First-principles data

- MoRuSi (space group F-43m, #216): MACE-MPA-0 (machine-learned potential) average volume per atom 16.6 Å^3/atom
- GeSi$_{2}$N$_{4}$ (space group P2$_{1}$/m, #11), -0.8% (001) biaxial strain: DFT-PBE lattice parameter a 7.727 Å, b-axis length 2.959 Å, c 7.839 Å, ρ 3.929 g/cc, mean nearest-neighbour distance 1.753 Å, distance from nitrogen to the closest atom in its first coordination shell 1.736 Å
- tetragonal barium titanium oxide, under an applied pressure of 8 GPa: GW (G0W0@PBE) calculated bandgap 3.30 eV [lab value: BaTiO3 (tetragonal, P4mm) at ambient pressure: band gap 3.2 eV]
- Hf$_{3}$ZrN$_{2}$ (space group Amm2, #38), +1.5% (100) biaxial strain: DFT-PBE calculated bandgap 0.00 eV
- cobalt monoselenide (CoSe) (space group Fm-3m, #225), under an applied pressure of 3 GPa: SevenNet-0 (machine-learned potential) Hill shear modulus 15.58 GPa, isotropic Young's modulus in the Voigt–Reuss–Hill (VRH) scheme 43.98 GPa, C$_{11}$ 167.1 GPa, C$_{12}$ 40.12 GPa, C$_{44}$ 2.59 GPa, VRH Poisson's ratio 0.411
- SnSi$_{4}$Ge$_{5}$ (space group Cm, #8): DFT-PBE distance from silicon to the closest atom in its first coordination shell 2.408 Å, longest Si–X distance (X = first-shell neighbor) 2.449 Å
- Pb$_{2}$CdSeTe$_{2}$ (space group P3m1, #156), under an applied pressure of 3 GPa: DFT (LDA) average volume per atom 27.4 Å^3/atom
- rutile chromium(IV) oxide (space group P4$_{2}$/mnm, #136), (110) in-plane biaxial strain of -2.4%, no out-of-plane cell relaxation: DFT-PBE magnetic moment per atom 0.67 μB/atom [lab value: unstrained CrO2 (P42/mnm): saturation moment per atom 0.677 μB (extrapolated to 0 K)]
- Pb3P2As4Cl4 (space group P3m1): rev-vdW-DF2 lattice parameter a 6.407 Å, c 9.771 Å, ρ 5.379 g/cc, mean nearest-neighbour distance 2.408 Å, distance from chlorine to the closest atom in its first coordination shell 2.122 Å, longest Cl–X distance (X = first-shell neighbor) 2.599 Å
- MnTc$_{2}$VO$_{8}$ (space group Cmcm, #63): PBE+U magnetic moment per atom 0.48 μB/atom
- tetragonal BaSrHf2O6 (space group P42/mcm, no. 132): DFT-PBE ρ 7.824 g/cc, mean nearest-neighbour distance 2.224 Å, lattice parameter a 5.866 Å, c 8.364 Å
- WMoS$_{6}$ (space group P4/mmm, #123): PET-MAD-S 1.6 (machine-learned potential) compression modulus 111 GPa
- Sc$_{2}$InN$_{3}$ (space group P-3m1, #164): DFT-PBE average volume per atom 12.0 Å^3/atom
- Tl$_{3}$NbSe$_{4}$ (space group I-43m, #217), (110) in-plane biaxial strain of +2%, no out-of-plane cell relaxation: PW91 calculated lowest direct bandgap 2.131 eV
- B$_{8}$N$_{7}$P (space group Cm, #8), uniaxial [100] strain of -1.6%: GFN1-xTB (tight binding) strain energy 4.072 meV per atom, uniaxial stress (tension positive) -12.54 GPa
- ruthenium monosilicide (RuSi) (space group F-43m, #216): DFT-PBE total-energy difference E − E_P213 919.8 meV per atom
- MoSSe (space group P-6m2), -2.4% biaxial strain in the (0001) plane, other dimensions held: GFN1-xTB (tight binding) (remark: doubtful: it relaxed to a cell whose proportions differ from the given one's by over 8%) calculated lowest direct bandgap 0.836 eV
- Ga$_{2}$SeS (space group Pmn2$_{1}$, #31): HSE06@PBE calculated bandgap 1.99 eV
- InScMn$_{2}$O$_{6}$ (space group P-3m1, #164), spin polarization neglected: DFT-PBEsol DOS within ~0.2 eV of E$_{F}$ 0.653 states/eV per atom, total energy relative to the ferromagnetically initialized calculation 1001 meV per Mn atom
- HfZrGe$_{2}$O$_{8}$ (space group I-4, #82): DFT-PBE (remark: doubtful) hole effective mass m$_{h}$* harmonically averaged over directions 1.482 m_0
- GaAlPBi (space group Pmm2, #25): DFT-PBEsol compression modulus 58 GPa
- NaAg$_{3}$Li$_{4}$S$_{4}$ (space group P-43m, #215): DFT-PBEsol hole effective mass m$_{h}$* harmonically averaged over directions 0.456 m_0, Hill shear modulus 19.43 GPa, isotropic Young's modulus in the Voigt–Reuss–Hill (VRH) scheme 52.09 GPa, C$_{11}$ 81.73 GPa, C$_{12}$ 40.89 GPa
- 6R-tantalum(IV) sulfide, input structure: variant 2 in space group R3m: PBE+D3(BJ) enthalpy of formation -1.17 eV atom⁻¹ [lab value: TaS2 (hexagonal): formation enthalpy -354 kJ/mol (298 K)]
- HfTi3O8 (space group P2), +2% uniaxial strain along [001], other dimensions held: DFT-PBEsol mean nearest-neighbour distance 1.903 Å, distance from oxygen to the closest atom in its first coordination shell 1.867 Å, longest O–X distance (X = first-shell neighbor) 2.154 Å